| Crystal | Symmetry | Case | Functional | Result | observed |
|---|---|---|---|---|---|
| RuI<sub>2</sub>Cl | Amm2 | - | r2SCAN+rVV10 | imaginary part of the interband dielectric function at 0.5 eV 4.1; imaginary part of the interband dielectric function at 0.75 eV 3.3; imaginary part of the interband dielectric function at 1 eV 1.0; imaginary part of the interband dielectric function at 1.25 eV 2.1; imaginary part of the interband dielectric function at 1.5 eV 3.2; imaginary part of the interband dielectric function at 2 eV 5.1 | - |
| Sr6Sn2NS | Fm-3m | - | r2SCAN+rVV10 | calculated E<sub>g</sub> (with SOC) 0.00 eV | - |
| Ti4V2O9 | Cc | - | r2SCAN+U | number of electrons in occupied 3d states per Ti atom 2.0; VBM-referenced center of mass of the occupied Ti 3d partial DOS -4.56 eV; number of electrons in occupied 3d states per V atom 3.4; VBM-referenced center of mass of the occupied V 3d partial DOS -1.58 eV; number of electrons in occupied 2p states per O atom 5.0; VBM-referenced center of mass of the occupied O 2p partial DOS -5.32 eV | - |
| V<sub>6</sub>CrGe | Pm-3 | - | r2SCAN | bulk modulus B 179 GPa | - |
| Fe<sub>12</sub>CoGe<sub>3</sub> | Pm-3m | - | r2SCAN | magnetic moment per atom 2.1 μB per atom | - |
| Bi<sub>4</sub>Ru<sub>2</sub>O<sub>11</sub> | P-1 | - | r2SCAN shifted to the HSE06 gap | principal refractive index at 589 nm (45° from a) 3.64; n(589 nm) at 42° from the b axis 3.83; refractive index at 589 nm at 21° to the c axis 4.46 | - |
| Fr<sub>3</sub>KH<sub>4</sub> | Cmmm | - | HSE06 | calculated minimum vertical gap between the valence and conduction bands 2.60 eV; calculated E<sub>g</sub> (with SOC) 2.52 eV; calculated E<sub>g</sub>^dir (with SOC) 2.52 eV | - |
| Ag3AsSe4 | I-42m | - | GW (G0W0 from HSE06) | Z<sub>VBM</sub> 0.74; quasiparticle renormalization factor Z at the CBM 0.76 | - |
| B2 ScAl | Pm-3m | - | r2SCAN | second-order elastic constant C<sub>11</sub> 100 GPa; second-order elastic constant C<sub>12</sub> 72.9 GPa; second-order elastic constant C<sub>44</sub> 100 GPa | - |
| La<sub>5</sub>Y<sub>5</sub>Sc<sub>2</sub> | C2/m | - | r2SCAN | La 5d partial density of states at the Fermi level per eV per La atom 1.01; La 4f partial density of states at the Fermi level per eV per La atom 0.11; Y 4d partial density of states at the Fermi level per eV per Y atom 0.86; Sc 3d partial density of states at the Fermi level per eV per Sc atom 0.84 | - |
| BaZr<sub>2</sub>As<sub>2</sub>O | P4/mmm | - | r2SCAN | EFG asymmetry parameter η at the As site 0.00; unsigned quadrupole coupling constant (QCC) of As 18.0 MHz; As NQR frequency ν<sub>NQR</sub> (highest line) 8.99 MHz; V<sub>zz</sub> at the O nucleus 1.86 ×10²¹ V/m²; EFG asymmetry parameter η at the O site 0.00; unsigned quadrupole coupling constant (QCC) of O 1.15 MHz | - |
| YScO<sub>2</sub>Te | P2<sub>1</sub>/m | - | r2SCAN + SOC | magnitude of the valence-band spin splitting 0.00 meV; valence-band linear Rashba/Dresselhaus spin-splitting coefficient 0.00 eV Å; SOC-induced conduction-band spin splitting 0.00 meV; SOC-induced spin-splitting parameter α (conduction band) 0.00 eV Å | - |
| Na<sub>2</sub>PuTe<sub>3</sub> | C2/m | - | r2SCAN+rVV10 | m<sub>h</sub>* along b 2.6 m_0; hole effective mass m<sub>h</sub>* at 2° from [100] 3.5 m_0; hole effective mass at 2° from the normal to the ab plane 17 m_0 | - |
| Sc<sub>3</sub>AsS | Pnma | - | r2SCAN | average QTAIM charge of Sc 1.27 e; average QTAIM charge of As -2.02 e; average QTAIM charge of S -1.79 e | - |
| MgMnGa<sub>4</sub>Se<sub>8</sub> | C2 | - | r2SCAN+rVV10 | number of electrons in occupied 3d states per Mn atom 5.3; VBM-referenced center of mass of the occupied Mn 3d partial DOS -2.53 eV; number of electrons in occupied 4s states per Ga atom 1.0; VBM-referenced center of mass of the occupied Ga 4s partial DOS -7.08 eV; number of electrons in occupied 4p states per Ga atom 1.7; number of electrons in occupied 4p states per Se atom 4.6 | - |
| FeHCl<sub>4</sub> | P2<sub>1</sub>/m | - | r2SCAN+U+rVV10 shifted to the HSE06 gap | n(589 nm) for E ⊥ bc 1.77; refractive index at 589 nm for light polarized along c 1.82; refractive index n<sub>b</sub> at 589 nm 1.94 | - |
| Ti<sub>6</sub>CBr<sub>12</sub> | P-1 | - | r2SCAN+U+rVV10 shifted to the HSE06 gap | calculated energy difference ΔE (absorption onset minus band gap) 0.01 eV; threshold energy for direct absorption of 10 per micrometer 1.80 eV; linear absorption coefficient (direct transitions, 589 nm) 0.77 per μm; theoretical maximum power conversion efficiency of a 0.5 μm thick solar cell from direct absorption 24.9 % | - |
| SrCaAl<sub>2</sub>Si<sub>2</sub>N<sub>6</sub> | P1 | - | r2SCAN | V<sub>zz</sub> at the Sr nucleus -4.80 ×10²¹ V/m²; EFG asymmetry parameter η at the Sr site 0.52; unsigned quadrupole coupling constant (QCC) of Sr 35.4 MHz; Sr NQR frequency ν<sub>NQR</sub> (highest line) 5.76 MHz; V<sub>zz</sub> at the Ca nucleus 2.33 ×10²¹ V/m²; EFG asymmetry parameter η at the Ca site 0.03 | - |
| La2Rh2AuSi3 | Amm2 | - | r2SCAN | bulk modulus B 126 GPa | - |
| Ba<sub>4</sub>Sm<sub>2</sub>Cu<sub>2</sub>O<sub>9</sub> | P-4n2 | - | r2SCAN+U | number of electrons in occupied 2p states per O atom 5.2; VBM-referenced center of mass of the occupied O 2p partial DOS -1.82 eV | - |
| RbNaTlSb | R3m | - | r2SCAN + SOC | magnitude of the valence-band spin splitting 230 meV; SOC-induced conduction-band spin splitting 250 meV | - |
| NaMnInCl6 | P42nm | - | r2SCAN+U+rVV10 shifted to the HSE06 gap | refractive index in the long-wavelength limit 1.80; high-frequency dielectric constant 3.25; refractive index at 589 nm 1.84; birefringence Δn at long wavelengths 0.019; birefringence at a wavelength of 589 nm 0.018; V-number 30 | - |
| (NH<sub>4</sub>)<sub>2</sub>HAsO<sub>4</sub> | P2<sub>1</sub>/c | - | r2SCAN+rVV10 | formation energy from the elements -0.8 eV per atom | formation enthalpy -1181.6 kJ/mol (single crystal, 298.15 K) |
| Gd3MgAlS7 | P63 | - | r2SCAN | number of electrons in occupied 5d states per Gd atom 1.7; number of electrons in occupied 4f states per Gd atom 7.1; VBM-referenced center of mass of the occupied Gd 4f partial DOS -4.44 eV; number of electrons in occupied 3p states per Al atom 1.6; number of electrons in occupied 3p states per S atom 4.8; VBM-referenced center of mass of the occupied S 3p partial DOS -2.04 eV | - |
| Sr2EuCu2RuO8 | P4/mmm | 151Eu Mössbauer spectrum | r2SCAN | δ(Eu) relative to EuF<sub>3</sub> 0.5 mm/s | - |
| Sc<sub>2</sub>RhCu | Fm-3m | - | r2SCAN | optical absorption per unit volume of a small spherical particle in water between 400 and 700 nm 23 μm²/μm³; optical absorption per unit volume of a small spherical particle in water between 700 and 1350 nm 8.4 μm²/μm³ | - |
| Zr<sub>3</sub>CoAl<sub>3</sub>Ge<sub>2</sub> | P-62m | - | r2SCAN | calculated band-gap energy 0.0 eV | - |
| RbUBS<sub>4</sub> | P2<sub>1</sub>/m | - | r2SCAN | average QTAIM charge of Rb 0.85 e; average QTAIM charge of U 2.15 e; average QTAIM charge of B 1.56 e; average QTAIM charge of S -1.14 e | - |
| Mn2Au4Zn3 | C2/m | - | r2SCAN | nearest-neighbour spacing d(Zn–Zn) 2.61 Å; closest Au–Zn contact distance 2.62 Å; closest Mn–Au contact distance 2.75 Å | - |
| ZnInON | Pca2<sub>1</sub> | - | r2SCAN | second-order elastic constant C<sub>44</sub> 42.1 GPa; second-order elastic constant C<sub>55</sub> 46.4 GPa; second-order elastic constant C<sub>66</sub> 47.5 GPa | - |
| Ca<sub>3</sub>Ga<sub>11</sub> | Immm | - | r2SCAN | avg. Bader vol. (Ca) 14.1 Å3; avg. Bader vol. (Ga) 21.1 Å3 | - |
| C<sub>12</sub>H<sub>9</sub>MnO<sub>3</sub>S | P2<sub>1</sub>/m | - | r2SCAN+rVV10 | number of electrons in occupied 2p states per O atom 4.4; VBM-referenced center of mass of the occupied O 2p partial DOS -6.72 eV; number of electrons in occupied 3p states per S atom 3.7; VBM-referenced center of mass of the occupied S 3p partial DOS -4.32 eV | - |